We ran DFT-PBEsol on SrPb5Te6 [C2/m, No. 12] (in the SrCa5Te6 lattice) and found that its hole effective mass (harmonic mean over directions) is 0.162 m₀. We ran DFT-r2SCAN on alpha-manganese sulfate (applied [010]–[100] shear of +1.5%) and found that its hole effective mass (harmonic mean over directions) is 1.292 m₀, its largest local magnetic moment (spin contribution) is 4.599 μ_B, its strain energy is 0.254 meV atom⁻¹ and its shear stress is 0.455 GPa. Experiment gives unstrained MnSO4 (orthorhombic, Cmcm) an ordered moment of 4.8 μB (for Mn, 4.2 K).